Computed values

Within DFT (r2SCAN), Rh7Au (Fm-3m, #225) is found to have a Poisson's ratio (Hill average) of 0.297, a longitudinal speed of sound in a polycrystal of 5.626 km/s, a transverse speed of sound in a polycrystal of 3.025 km/s and an elastic Debye temperature of 415.5 K.

InGaSSe (Pmn2_1, #31) ((001) biaxial strain, ε = -1%) was studied in DFT-PBEsol (remark: doubtful: it relaxed to a cell whose proportions differ from the given one's by over 8%), where its mean electron effective mass equals 0.20 m_e.

Within r²SCAN+rVV10, Ca2CoO2Cl2 (I4/mmm) is found to have a volume of 15.8 Å³/atom.

Within hybrid DFT (HSE06), NbW2B6 (R-3m, #166) is found to have a density of states within about 0.2 eV of the Fermi level of 0.246 states/eV per atom.

Within r²SCAN+rVV10, HfTi2N (Cmmm, #65) is found to have a density of states within about 0.2 eV of the Fermi level of 0.421 states/eV per atom and a mean Fermi velocity of 3.739 10⁵ m/s.

B4P3As (R3m, #160) was studied in hybrid DFT (HSE06), where its computed smallest direct gap equals 3.582 eV and its hole mass (harmonic mean over directions) equals 0.272 m_e.

Within OFR2, CaRuCuSi2 (I-4m2, #119) ((001) biaxial strain, ε = -1%) (remark: doubtful) is found to have an energy relative to the unstrained cell of 1.818 meV/atom.

Within DFT-PBEsol, Ir3Pt2Al5 (P4/mmm, #123) (+2% (001) biaxial strain, out-of-plane dimension fixed) is found to have a computed band gap of 0.00 eV.